Q: What does GGA-PBEsol give for BaW<sub>6</sub>O<sub>18</sub> in P6mm, no. 183 ((0001) in-plane biaxial strain of +3%)?
A: The DOS within ~0.4 eV of E<sub>F</sub> is 0.181 states/eV per atom and the avg. in-plane stress (+ = tension) is 12.27 GPa.

Q: What does GGA-PBE give for CoNi3Si8 in Pmmm (at 15 GPa) (remark: doubtful)?
A: The DOS within ~0.4 eV of E<sub>F</sub> is 0.141 states/eV per atom.

Task: estimate the r²SCAN result for Zr<sub>5</sub>VN<sub>6</sub> in C2/m, no. 12.
Answer: DOS within ~0.4 eV of E<sub>F</sub> 0.286 states/eV per atom, spin polarization ratio near the Fermi energy 3.04 % and largest single-site spin moment (m<sub>max</sub>) 1.998 μ_B

Q: What does GGA-PBE give for WMoN2 in Amm2?
A: The DOS within ~0.4 eV of E<sub>F</sub> is 0.544 states/eV per atom and the relative energy vs. the P-6m2 ordering with 25% heteroatomic pairs is 3.303 meV/atom.

Q: What does AM05 give for HfRe2 in P63/mmc?
A: The DOS within ~0.4 eV of E<sub>F</sub> is 0.861 states/eV per atom.

Task: estimate the GGA-PBEsol result for Pt8GeSi7 in Pm (-1.5% biaxial strain in the (100) plane).
Answer: DOS within ~0.4 eV of E<sub>F</sub> 0.261 states/eV per atom, ΔE vs. the undeformed cell 6.481 meV/atom and avg. in-plane stress (+ = tension) -4.489 GPa

Task: estimate the LAK result for HfZr2N3 in P-3m1.
Answer: DOS within ~0.4 eV of E<sub>F</sub> 0.292 states/eV per atom

Q: What does LDA give for AuCuSn2 in P3m1 (+2% uniaxial strain along [0001])?
A: The DOS within ~0.4 eV of E<sub>F</sub> is 0.324 states/eV per atom and the uniaxial stress (tension positive) is 2.956 GPa.

Task: estimate the r2SCAN+rVV10 result for Ag9InSnSb in P4mm.
Answer: DOS within ~0.4 eV of E<sub>F</sub> 0.298 states/eV per atom

Task: estimate the GGA-PBE result for Au2CuSn3 in R-3c.
Answer: DOS within ~0.4 eV of E<sub>F</sub> 0.368 states/eV per atom

Q: What does r²SCAN give for HfZrN2 in P3m1?
A: The DOS within ~0.4 eV of E<sub>F</sub> is 0.247 states/eV per atom.

Q: What does GGA-PBEsol give for Ti<sub>3</sub>B<sub>2</sub>Si in P6<sub>3</sub>/mmc, no. 194 (constrained to the Ti<sub>3</sub>C<sub>2</sub>Si lattice)?
A: The DOS within ~0.4 eV of E<sub>F</sub> is 0.530 states/eV per atom.